Within r²SCAN, RbNb$_{2}$O$_{4}$ (rubidium niobium oxide) [Pmm2, #25] is found to have a max. atomic moment of 0.09 μB, a net magnetization of 0.03 T, a magnitude of the spin polarization at the Fermi level of 37 % and an energy of the lowest non-ferromagnetic order relative to the ferromagnetic state of 12 meV per magnetic atom. H$_{3}$MnO$_{3}$ [Cc, #9] was studied in r²SCAN+U+rVV10, where its max. atomic moment equals 3.40 μB, its net magnetization equals 0.90 T and its energy of the lowest non-ferromagnetic order relative to the ferromagnetic state equals 8 meV per magnetic atom. GdMnC$_{2}$ (gadolinium manganese carbide) [Amm2, #38] was studied in r²SCAN, where its max. atomic moment equals 7.04 μB, its net magnetization equals 1.04 T, its magnitude of the spin polarization at the Fermi level equals 22 % and its energy of the lowest non-ferromagnetic order relative to the ferromagnetic state equals -52 meV per magnetic atom. Within r²SCAN, CsFeF$_{4}$ (cesium iron fluoride) [P$\bar{6}$2m, #189] is found to have a max. atomic moment of 3.93 μB, a net magnetization of 0.00 T and an energy of the lowest non-ferromagnetic order relative to the ferromagnetic state of -98 meV per magnetic atom. Within r²SCAN, the Sc-Mn-Al compound Sc$_{2}$Mn$_{3}$Al [P6$_{3}$/mmc, #194] is found to have a max. atomic moment of 3.51 μB, a net magnetization of 0.00 T, a magnitude of the spin polarization at the Fermi level of 0.0 % and an energy of the lowest non-ferromagnetic order relative to the ferromagnetic state of -107.7 meV per magnetic atom. Au$_{2}$ReBr$_{6}$ (gold rhenium bromide) [I4/m, #87] was studied in r²SCAN+rVV10, where its max. atomic moment equals 1.86 μB, its net magnetization equals 0.00 T and its energy of the lowest non-ferromagnetic order relative to the ferromagnetic state equals -14 meV per magnetic atom. Within r²SCAN, MoMnP (molybdenum manganese phosphide) [Pnma, #62] is found to have a max. atomic moment of 2.31 μB, a net magnetization of 0.00 T, a magnitude of the spin polarization at the Fermi level of 0.0 % and an energy of the lowest non-ferromagnetic order relative to the ferromagnetic state of -78 meV per magnetic atom. Mn$_{6}$PtInN$_{2}$ (manganese platinum indium nitride) [Fm$\bar{3}$m, #225] was studied in r²SCAN, where its max. atomic moment equals 3.21 μB, its net magnetization equals 1.93 T, its magnitude of the spin polarization at the Fermi level equals 37 % and its energy of the lowest non-ferromagnetic order relative to the ferromagnetic state equals 14 meV per magnetic atom. the Mn-Ga compound MnGa$_{2}$ [P4/mmm, #123] was studied in GGA-PBE, where its max. atomic moment equals 2.27 μB, its net magnetization equals 0.00 T, its magnitude of the spin polarization at the Fermi level equals 0.0 % and its energy of the lowest non-ferromagnetic order relative to the ferromagnetic state equals -25 meV per magnetic atom. Within r²SCAN, YbIrAs [P-62m] is found to have a max. atomic moment of 0.28 μB, a net magnetization of 0.06 T, a magnitude of the spin polarization at the Fermi level of 81 % and an energy of the lowest non-ferromagnetic order relative to the ferromagnetic state of 1 meV per magnetic atom. Within r²SCAN+U, CdCoTc$_{2}$O$_{6}$ (cadmium cobalt technetium oxide) [R3, #146] is found to have a max. atomic moment of 2.51 μB, a net magnetization of 0.30 T and an energy of the lowest non-ferromagnetic order relative to the ferromagnetic state of -84 meV per magnetic atom. RbCuFeF$_{7}$ (rubidium copper iron fluoride) [I4mm, #107] was studied in r²SCAN, where its max. atomic moment equals 3.74 μB and its net magnetization equals 0.00 T. Na$_{3}$W$_{2}$Br$_{9}$ (sodium tungsten bromide) [Cm, #8] was studied in r²SCAN+rVV10, where its max. atomic moment equals 1.34 μB, its net magnetization equals 0.00 T and its energy of the lowest non-ferromagnetic order relative to the ferromagnetic state equals -129 meV per magnetic atom. Mn$_{2}$Sc$_{7}$S$_{10}$ (manganese scandium sulfide) [C2/m, #12] was studied in r²SCAN+rVV10, where its max. atomic moment equals 4.19 μB and its energy of the lowest non-ferromagnetic order relative to the ferromagnetic state equals -11 meV per magnetic atom. NiWN$_{2}$ (nickel tungsten nitride) [Cmcm, #63] was studied in GGA-PBE, where its max. atomic moment equals 0.90 μB, its net magnetization equals 0.00 T, its magnitude of the spin polarization at the Fermi level equals 0.0 % and its energy of the lowest non-ferromagnetic order relative to the ferromagnetic state equals -38 meV per magnetic atom. Na6Ni5Mn6O21(O2) [P1] was studied in r²SCAN+U, where its max. atomic moment equals 2.62 μB, its net magnetization equals 0.10 T and its energy of the lowest non-ferromagnetic order relative to the ferromagnetic state equals -4 meV per magnetic atom. LiMn$_{2}$SbTe [P4mm, #99] was studied in r²SCAN, where its max. atomic moment equals 4.11 μB, its net magnetization equals 0.00 T and its energy of the lowest non-ferromagnetic order relative to the ferromagnetic state equals -349 meV per magnetic atom. Ba$_{2}$FeCl$_{6}$ (barium iron chloride) [Fm$\bar{3}$m, #225] was studied in GGA-PBE, where its max. atomic moment equals 3.38 μB, its net magnetization equals 0.00 T and its energy of the lowest non-ferromagnetic order relative to the ferromagnetic state equals -416 meV per magnetic atom. Within r²SCAN, Ag$_{3}$F$_{8}$ (silver fluoride) [P2$_{1}$/c, #14] (remark: the magnetic order is undecided) is found to have a max. atomic moment of 0.54 μB, a net magnetization of 0.00 T and an energy of the lowest non-ferromagnetic order relative to the ferromagnetic state of -1 meV per magnetic atom. Within r²SCAN, the Th-Mn-Al compound Th$_{2}$MnAl$_{4}$ [Cmcm, #63] is found to have a max. atomic moment of 3.63 μB and an energy of the lowest non-ferromagnetic order relative to the ferromagnetic state of -5 meV per magnetic atom. LiFeW3Cl12 [P312, #149] was studied in r²SCAN+U+rVV10 (remark: the magnetic order is undecided), where its max. atomic moment equals 3.59 μB, its net magnetization equals 0.03 T and its energy of the lowest non-ferromagnetic order relative to the ferromagnetic state equals -27 meV per magnetic atom. Within r²SCAN, MnPdAu [I4mm] is found to have a max. atomic moment of 4.12 μB, a net magnetization of 0.00 T, a magnitude of the spin polarization at the Fermi level of 0.0 % and an energy of the lowest non-ferromagnetic order relative to the ferromagnetic state of -52 meV per magnetic atom. EuWO4Cl [P-1] was studied in r²SCAN (remark: the magnetic order is undecided), where its max. atomic moment equals 5.99 μB, its net magnetization equals 0.54 T and its energy of the lowest non-ferromagnetic order relative to the ferromagnetic state equals 0.0 meV per magnetic atom. F$_{2}$O$_{7}$P$_{2}$V$_{3}$ [P$\bar{3}$m1, #164] was studied in r²SCAN+U, where its max. atomic moment equals 2.16 μB, its net magnetization equals 0.00 T and its energy of the lowest non-ferromagnetic order relative to the ferromagnetic state equals -184 meV per magnetic atom. Mn$_{3}$CrO$_{8}$ (manganese chromium oxide) [P2/m, #10] was studied in r²SCAN+U, where its max. atomic moment equals 2.59 μB, its net magnetization equals 0.52 T and its energy of the lowest non-ferromagnetic order relative to the ferromagnetic state equals -17 meV per magnetic atom. Within r²SCAN, Li$_{2}$MnOSe [Imma, #74] is found to have a max. atomic moment of 3.78 μB, a net magnetization of 0.00 T and an energy of the lowest non-ferromagnetic order relative to the ferromagnetic state of -216 meV per magnetic atom. Within r²SCAN, the Ce-Ni-Bi compound CeNiBi [F$\bar{4}$3m, #216] (remark: the magnetic order is undecided) is found to have a max. atomic moment of 0.93 μB, a net magnetization of 0.16 T, a magnitude of the spin polarization at the Fermi level of 63 % and an energy of the lowest non-ferromagnetic order relative to the ferromagnetic state of 1 meV per magnetic atom. Within r²SCAN, EuO$_{4}$Se [I4$_{1}$/a, #88] (remark: the magnetic order is undecided) is found to have a max. atomic moment of 6.71 μB, a net magnetization of 1.00 T, a magnitude of the spin polarization at the Fermi level of 85 % and an energy of the lowest non-ferromagnetic order relative to the ferromagnetic state of 3 meV per magnetic atom. the Np-Rh-Al compound NpRh$_{2}$Al$_{2}$ [I4/mmm, #139] was studied in GGA-PBE, where its max. atomic moment equals 3.67 μB, its net magnetization equals 0.00 T, its magnitude of the spin polarization at the Fermi level equals 0.0 % and its energy of the lowest non-ferromagnetic order relative to the ferromagnetic state equals -36.3 meV per magnetic atom. Within r²SCAN, Mn$_{3}$Se$_{4}$ (manganese selenide) [Fd$\bar{3}$m, #227] is found to have a max. atomic moment of 4.21 μB, a net magnetization of 0.97 T, a magnitude of the spin polarization at the Fermi level of 100 % and an energy of the lowest non-ferromagnetic order relative to the ferromagnetic state of 18 meV per magnetic atom. Ca$_{3}$RhO$_{6}$ (calcium rhodium oxide) [R$\bar{3}$c, #167] was studied in r²SCAN, where its max. atomic moment equals 1.21 μB, its net magnetization equals 0.00 T and its energy of the lowest non-ferromagnetic order relative to the ferromagnetic state equals -24 meV per magnetic atom. LiCo$_{7}$O$_{8}$ (lithium cobalt oxide) [I4/mmm, #139] was studied in r²SCAN+U, where its max. atomic moment equals 2.60 μB.